First-principles data

Formula  Symmetry  Theory  Mean density of states in a window of roughly ±0.2 eV centred on EF [states/eV per atom]
orthorhombic NbB4  Immm  MS-PBEl  0.285